DFT results

TASK predicts that a W vacancy near the interface of amorphous Al2O3 on monolayer WSe2 (3.2 Å into the monolayer WSe2 from interface 2, at a site bonded to 6 Se) (remark: one site in one model; shallow levels aren't counted; includes a wider rearrangement of the stack; the carrier is trapped on other atoms nearby; a broken-symmetry spin state) has a stable charge with the Fermi level at the VBM of monolayer WSe2 of 0.00 e and a stable charge with the Fermi level at the CBM of monolayer WSe2 of -3 e.